First-principles data

Calculations on tetragonal iron aluminum silicide (Fe3AlSi2) (space group P4/mmm, No. 123) with r²SCAN yield a mean phonon frequency (Fe) of 265 cm-1, a mean phonon frequency (Al) of 348 cm-1 and a mean phonon frequency (Si) of 336 cm-1. Calculations on trigonal Y2SiCl2 (space group P-3m1, No. 164) with r2SCAN+rVV10 yield a mean phonon frequency (Y) of 140 cm-1, a mean phonon frequency (Si) of 279 cm-1 and a mean phonon frequency (Cl) of 159 cm-1. Calculations on monoclinic bismuth metasilicate (Bi2SiO5) (space group C2/c, No. 15) with r²SCAN yield a mean phonon frequency (Bi) of 100 cm-1, a mean phonon frequency (Si) of 571 cm-1 and a mean phonon frequency (O) of 407 cm-1. With r²SCAN, we obtain for orthorhombic bismuth magnesium iridium oxide (BiMg2IrO8) (space group Cmmm, No. 65) a mean phonon frequency of 380 cm-1, a Debye temperature of the mean phonon frequency of 729 K, a widest phonon gap of 36 cm-1, a zero point energy of 70.7 meV/atom and an isochoric specific heat at 298 K of 0.385 J/(g K). Calculations on monoclinic strontium tin sulfide (SrSnS2) (space group P21/c, No. 14) with r2SCAN+rVV10 yield a mean phonon frequency (Sr) of 110 cm-1, a mean phonon frequency (Sn) of 103 cm-1 and a mean phonon frequency (S) of 208 cm-1. With r2SCAN+rVV10, we obtain for LaScTe3 (space group Pnma) a mean phonon frequency (La) of 92 cm-1, a mean phonon frequency (Sc) of 187 cm-1 and a mean phonon frequency (Te) of 97 cm-1. With r²SCAN, we obtain for Co3C (space group Pnma) a mean phonon frequency (Co) of 214 cm-1 and a mean phonon frequency (C) of 461 cm-1. Calculations on Ti5Ge3O (space group P63/mcm) with r²SCAN yield a mean phonon frequency (Ti) of 241 cm-1, a mean phonon frequency (Ge) of 195 cm-1 and a mean phonon frequency (O) of 362 cm-1. With r²SCAN, we obtain for orthorhombic strontium copper oxide (SrCu3O4) (space group Cmmm, No. 65) a mean phonon frequency (Sr) of 134 cm-1, a mean phonon frequency (Cu) of 219 cm-1 and a mean phonon frequency (O) of 388 cm-1. With r2SCAN+U, we obtain for Zn2MnTa2O8 (space group C2/c) a mean phonon frequency (Zn) of 179 cm-1, a mean phonon frequency (Mn) of 186 cm-1, a mean phonon frequency (Ta) of 176 cm-1 and a mean phonon frequency (O) of 452 cm-1. With r2SCAN+rVV10, we obtain for Mg3ZnSe4 (space group P-43m) a mean phonon frequency (Mg) of 255 cm-1, a mean phonon frequency (Zn) of 139 cm-1 and a mean phonon frequency (Se) of 142 cm-1. Calculations on anti-Ruddlesden-Popper Ca4Sb2O with r2SCAN+rVV10 yield a mean phonon frequency (Ca) of 177 cm-1, a mean phonon frequency (Sb) of 104 cm-1 and a mean phonon frequency (O) of 307 cm-1. With r²SCAN, we obtain for La6MoO12 (space group R-3) a mean phonon frequency (La) of 138 cm-1, a mean phonon frequency (Mo) of 239 cm-1 and a mean phonon frequency (O) of 361 cm-1. With r²SCAN, we obtain for Ra3In2O5Cl2 (space group I4/mmm) a mean phonon frequency (Ra) of 77 cm-1, a mean phonon frequency (In) of 173 cm-1, a mean phonon frequency (O) of 327 cm-1 and a mean phonon frequency (Cl) of 148 cm-1. With r²SCAN, we obtain for orthorhombic dicalcium cuprate (Ca2CuO3) (space group Immm, No. 71) a mean phonon frequency (Ca) of 226 cm-1, a mean phonon frequency (Cu) of 235 cm-1 and a mean phonon frequency (O) of 376 cm-1. Calculations on tetragonal silver scandium indium sulfide (Ag2ScInS4) (space group I-4, No. 82) with r²SCAN yield a mean phonon frequency (Ag) of 64 cm-1, a mean phonon frequency (Sc) of 226 cm-1, a mean phonon frequency (In) of 121 cm-1 and a mean phonon frequency (S) of 239 cm-1.